Calculated properties

r2SCAN+rVV10 gives MgSn2Se4 (C2/m) an electric field gradient (EFG) Vzz at magnesium nuclei of -0.36 ×10²¹ V/m², an EFG asymmetry parameter η at the Mg site of 0.88, a modulus of the magnesium nuclear quadrupole coupling e²Qq/h of 1.72 MHz, a position of the highest-frequency peak in the magnesium NQR spectrum of 0.463 MHz, an electric field gradient (EFG) Vzz at tin nuclei of -18.2 ×10²¹ V/m² and an EFG asymmetry parameter η at the Sn site of 0.03.
r2SCAN+rVV10 predicts that C8H4KNO2 (P21/c) has an effective mass of electrons in the layer plane of 5.1 m_0, a conduction-band density-of-states effective mass of 6.6 m_0, an effective conduction band density of states (300 K) of 4.2e+20 cm⁻³, an energy separation to the next conduction band of 0.00 eV, a hole effective mass of 7.1 m_0 and an in-plane effective mass of holes of 5.9 m_0.
r2SCAN meta-GGA gives Cu₉Zn₂Ga (P4/mmm) a mean Cu Bader volume of 12.0 Å^3, a mean Zn Bader volume of 11.7 Å^3 and a mean Ga Bader volume of 12.7 Å^3.
r2SCAN meta-GGA gives YIr₆B₅ (C2/m) a B–B nearest-neighbor distance of 1.79 Å, a nearest-neighbour Ir–B distance of 2.00 Å and a nearest-neighbour Y–B distance of 3.01 Å.
r2SCAN+U predicts that Ra₂NiPaO₆ (Fm-3m) has a ΔEf of -2.88 eV atom⁻¹.
r2SCAN meta-GGA gives Ba₂AgCuS₂F₂ (P-4m2) a cell volume per atom of 20.1 A^3/atom.
r2SCAN shifted to the HSE06 gap gives Ca(PF₆)F (P-1) a direct absorption edge (α = 1 μm⁻¹) of 10.02 eV, a calculated energy difference ΔE (absorption onset minus band gap) of 0.25 eV, a direct absorption edge (α = 10 μm⁻¹) of 10.90 eV, an optical absorption coefficient for vertical transitions at a wavelength of 589 nm of 0.00 per μm and an ideal solar cell efficiency η (thickness L = 0.5 μm, direct absorption) of 0.0 %.
r2SCAN meta-GGA gives Y₆RhAu₅ (Immm) a cell volume per atom of 22.6 A^3/atom.